Simulation summary

Within HSE06, the complex formed by a B-for-Si substitution and a Mg-for-Si substitution in β-Si₃N₄ (charge -2, spin 1/2, about Cs symmetry, nucleus: Mg with 4 N at 1.93 to 2.00 Å, part of the defect, 2.0 Å from the atom with the most spin) (remark: the isotropic part lacks core polarization) is found to have a smallest-magnitude principal value of the ²⁵Mg hyperfine tensor of 3.27 MHz, a ²⁵Mg principal hyperfine coupling constant of intermediate magnitude of 3.59 MHz and a principal value of A(²⁵Mg) with the greatest magnitude of 3.83 MHz.